Computed values

formula, space group, functional, remark, hole effective mass (harmonic mean over directions) [mₑ]
Li₄Sn₂S₅O, Cm, PBEsol, doubtful, 2.681
B-type Y₂O₃, -, PBEsol, doubtful, 1.264